Computed values

LaFeO3 (Imma)
functional: r2SCAN meta-GGA
v$_{t}$ (polycrystal): 3.331 km s⁻¹
Debye temperature Θ$_{D}$ from the average sound velocity: 483.8 K

HgBe2Te3 (Imm2)
functional: GGA-PBEsol
v$_{t}$ (polycrystal): 2.090 km s⁻¹
Debye temperature Θ$_{D}$ from the average sound velocity: 235.1 K

orthorhombic HfZr$_{2}$Pt$_{4}$Bi$_{4}$ (Ama2)
functional: MACE-MPA-0+D3(BJ) (machine-learned potential)
v$_{t}$ (polycrystal): 1.766 km s⁻¹
Debye temperature Θ$_{D}$ from the average sound velocity: 203.7 K

orthorhombic CoNiCu$_{3}$ (Fmm2), Fmm2 ordered phase
functional: PET-OMat-S (machine-learned potential)
v$_{t}$ (polycrystal): 2.697 km s⁻¹
Debye temperature Θ$_{D}$ from the average sound velocity: 399.6 K

triclinic PbBiAsS$_{5}$ (P$\bar{1}$)
functional: r2SCAN meta-GGA
v$_{t}$ (polycrystal): 1.723 km s⁻¹
Debye temperature Θ$_{D}$ from the average sound velocity: 190.7 K

triclinic ordered Hg$_{0.4}$Zn$_{0.6}$Se$_{0.4}$S$_{0.2}$Te$_{0.4}$ (P1), ordered P1 structure with 59% unlike-atom pairs
functional: Stillinger-Weber (force field)
v$_{t}$ (polycrystal): 1.949 km s⁻¹
Debye temperature Θ$_{D}$ from the average sound velocity: 218.7 K

triclinic ordered SrMgZn$_{0.5}$Hg$_{1.5}$Si$_{2}$ (P1)
functional: PET-OMAD-S (machine-learned potential)
remark: doubtful
v$_{t}$ (polycrystal): 1.956 km s⁻¹
Debye temperature Θ$_{D}$ from the average sound velocity: 234.1 K

rhombohedral Fe$_{6}$IrGa (R$\bar{3}$m)
functional: r2SCAN meta-GGA
v$_{t}$ (polycrystal): 2.680 km s⁻¹
Debye temperature Θ$_{D}$ from the average sound velocity: 385.3 K

cubic titanium disulfide (TiS$_{2}$) (Pa$\bar{3}$)
functional: GFN1-xTB (tight binding)
v$_{t}$ (polycrystal): 4.150 km s⁻¹
Debye temperature Θ$_{D}$ from the average sound velocity: 537.0 K
expt.: TiS2 (P-3m1): Debye temperature 234 K (powder, calorimetric, from T^3 term, counting one atom per formula unit, low-temperature heat capacity)

tetragonal Cr$_{3}$Pt$_{5}$ (P4/mmm)
functional: r2SCAN meta-GGA
v$_{t}$ (polycrystal): 2.287 km s⁻¹
Debye temperature Θ$_{D}$ from the average sound velocity: 310.7 K

MnFe4Pt2Ni (P2/m), P2/m order
functional: MACE-MPA-0 (machine-learned potential)
v$_{t}$ (polycrystal): 2.536 km s⁻¹
Debye temperature Θ$_{D}$ from the average sound velocity: 358.7 K

FeRuGa (Cm)
functional: MACE-MPA-0 (machine-learned potential)
remark: not the ground state
v$_{t}$ (polycrystal): 2.664 km s⁻¹
Debye temperature Θ$_{D}$ from the average sound velocity: 373.6 K

hexagonal tantalum phosphide (TaP) (P$\bar{6}$m2)
functional: r2SCAN meta-GGA
v$_{t}$ (polycrystal): 3.445 km s⁻¹
Debye temperature Θ$_{D}$ from the average sound velocity: 453.3 K

tetragonal MgIrAgIn (P$\bar{4}$2m)
functional: MACE-MPA-0 (machine-learned potential)
v$_{t}$ (polycrystal): 1.677 km s⁻¹
Debye temperature Θ$_{D}$ from the average sound velocity: 217.3 K

trigonal MoMnGaC (P$\bar{3}$m1)
functional: r2SCAN meta-GGA
v$_{t}$ (polycrystal): 3.546 km s⁻¹
Debye temperature Θ$_{D}$ from the average sound velocity: 508.8 K

orthorhombic ordered Cd$_{0.5}$Hg$_{0.25}$Zn$_{0.25}$Se (Imm2)
functional: PET-OMat-S (machine-learned potential)
v$_{t}$ (polycrystal): 1.703 km s⁻¹
Debye temperature Θ$_{D}$ from the average sound velocity: 186.2 K